[ωB97X-D3(BJ)] product complex of the gas-phase ligand exchange Cu(iPr-amd) + Al(C2H5)3 → Cu(C2H5) + Al(iPr-amd)(C2H5)2, singlet; iPr-amd: N,N'-diisopropylacetamidinate: MBO(Cu–H) for the additional bond between reactants 1 and 2 = 0.14, additional inter-reactant C–Al bond distance = 2.35 angstrom, MBO(C–Al) for the additional bond between reactants 1 and 2 = 0.14, sum of Hirshfeld atomic charges Σq over the fragment from reactant 1 = 0.32 e